DFT results

Q: What does r2SCAN+rVV10 give for one CH4 molecule in Si4O5N2 (amorphous) (bottleneck in one glass cell, saddle-point geometry, ring composition 6 Si + 1 N + 5 O, center-to-nearest-atom distance 2.07 Å in the unperturbed host, shortest contact r(H···O) = 1.82 Å) (remark: a learned potential made the glass)?
A: The Bader charge of the molecule is 0.00 e, the longest bond length in the molecule is 1.097 Å, the largest displacement of an atom of the glass is 0.41 Å and the strain energy of the glass is 1.23 eV.

Task: estimate the HSE06 (partly with r2SCAN force constants) + T-matrix and Boltzmann transport result for substitutional B on the Ga site (B(Ga)) in zinc blende GaSb (neutral charge state) (remark: the same calculation in r2SCAN missed its lab check).
Answer: lattice thermal conductivity at 300 K (1e17 defects/cm³) 40.8 W/(m K), lattice thermal conductivity at 300 K (1e18 defects/cm³) 40.6 W/(m K), lattice thermal conductivity at 300 K (1e19 defects/cm³) 38.7 W/(m K), lattice thermal conductivity at 300 K (1e20 defects/cm³) 28.8 W/(m K) and lattice thermal conductivity at 300 K (1e21 defects/cm³) 12.9 W/(m K)